Formula & Space group & Functional & Remark & Energy of mixing from Ag3Cd and Pd3Cd in the Pm-3m structure [meV/atom] \\
\hline
Ag₃Pd₃Cd₂ & Fmmm & HSE06 hybrid DFT & doubtful: it includes the strain energy of another functional's geometry & -110.6 \\